fcc cobalt metal
functional: vdW-DF2
Debye characteristic temperature from elastic data: 448.6 K
experimental value: Debye temperature = 410 K (cubic)

tetragonal InNaS (P4/mmm, tetragonal)
functional: GGA-PBE
Debye characteristic temperature from elastic data: 217.3 K

Ga2Al3Sb4As (Imm2)
functional: MACE-MPA-0 (machine-learned potential)
Debye characteristic temperature from elastic data: 260.7 K

orthorhombic In6P5As (C222, orthorhombic)
functional: SevenNet-0 (machine-learned potential)
Debye characteristic temperature from elastic data: 267.5 K

elemental silicon-II
functional: MACE-MPA-0 (machine-learned potential)
Debye characteristic temperature from elastic data: 516.6 K
experimental value: Si (phase not stated): Debye temperature = 645 K (low temperature limit)

Ti (P6/mmm)
functional: GFN1-xTB (tight binding)
Debye characteristic temperature from elastic data: 399.9 K
experimental value: Ti (hcp, P63/mmc): Debye temperature = 430 K

monoclinic Al4B3P7 (Cm, monoclinic)
functional: PET-OMat-S+D3(BJ) (machine-learned potential)
Debye characteristic temperature from elastic data: 670.6 K

TiPtAl2 (Fm-3m)
functional: GGA-PBE
Debye characteristic temperature from elastic data: 346.7 K

trigonal ordered Mg0.25Zn0.75S0.5Te0.5 (P3m1, trigonal)
functional: GGA-PBE
Debye characteristic temperature from elastic data: 259.0 K

monoclinic Ga6AsSb5 (Cm, monoclinic)
functional: PET-MAD-S 1.6 (machine-learned potential)
Debye characteristic temperature from elastic data: 260.2 K

double perovskite Ba2ScNbO6 (Fm-3m)
functional: PBE+D3(BJ)
Debye characteristic temperature from elastic data: 545.0 K

orthorhombic lead metastannate (Cmcm, orthorhombic), fixed PbGeO3 cell
functional: PBE+D3(BJ)
Debye characteristic temperature from elastic data: 383.0 K

δ-AuSn (P63/mmc)
functional: r2SCAN meta-GGA
Debye characteristic temperature from elastic data: 167.4 K

Ga4Al2P3As3 (Cm)
functional: GFN1-xTB (tight binding)
Debye characteristic temperature from elastic data: 339.8 K

cubic elemental iron (Fm-3m, cubic)
functional: SCAN
remark: doubtful
Debye characteristic temperature from elastic data: 737.3 K
experimental value: Fe (Im-3m): Debye temperature = 467 K (bulk Fe, approximate value)

monoclinic YSc2AlN4 (P2/m, monoclinic)
functional: r2SCAN meta-GGA
Debye characteristic temperature from elastic data: 786.8 K